compound; system; functional; remark; energy relative to the rock-salt phase [meV per formula unit]
wurtzite CaO with 2 Zn on Ca sites in a 16-formula-unit supercell; one quasi-random cell, stress-free; PBEsol; "not checked against measurements; the wurtzite cell's phonons weren't tested"; 130.5